Simulation summary

Q: What does r2SCAN+rVV10 give for the etch step (*Ge)(*GeH)Ge(OH)2 + H2O(g) + H2O(g) → (*Ge)Ge(OH)3 + *GeH2 + H2O(g) (H2O breaking the Ge-Ge chain bond, with a second H2O as the proton's relay; once the site has reacted with 1 H2O) on Ge(110) with a monolayer of H (one on each outermost Ge atom) (in-plane cell area of 1.36 nm²)?
A: The change in supercell dipole along the outward surface normal, from the pre-reaction surface to the post-reaction surface free of gaseous products is -0.02 e Å.